Within DFT-r2SCAN, the F–Si complex (F<sub>O</sub>–Si<sub>Y</sub>) in cubic yttrium(III) oxide in #206 (Y site (6 × O, 2.25–2.33 Å), q = 0) is found to have a Bader charge of Y (one atom 3.4 Å from the defect's centre) of 2.21 e, a Bader charge of Y (mean over 2 atoms 3.7 Å from the defect's centre) of 2.21 e, a Bader charge of O (mean over 2 atoms 3.8 Å from the defect's centre) of -1.46 e, a Bader charge of Y (one atom 3.9 Å from the defect's centre) of 2.21 e, a Bader charge of O (one atom 4.1 Å from the defect's centre) of -1.47 e and a Bader charge of Y (one atom 4.2 Å from the defect's centre) of 2.17 e.